Simulation summary

## Gd3TaO7 [Cmcm]
r²SCAN results
bulk elastic modulus: 147 GPa

## AgTaWO6 [Ima2]
r²SCAN+rVV10 results
bulk elastic modulus: 118 GPa

## 1T-TiS2 [P-3m1]
r²SCAN+rVV10 results
bulk elastic modulus: 42 GPa
experiment: bulk modulus = 45.9 GPa

## As4S3 [R-3m]
r²SCAN+D4 results
bulk elastic modulus: 34 GPa
experiment: As4S3 (β, Pnma): bulk modulus = 17 GPa (298 K, isothermal)